Computed values

Within PET-OMat-S+D3(BJ) (machine-learned potential), the point defect Se_P (4-fold site) in hexagonal AlCa3Na3P4 (P63mc) (1 in every 16 substituted) is found to have a substitution energy of -0.97 eV.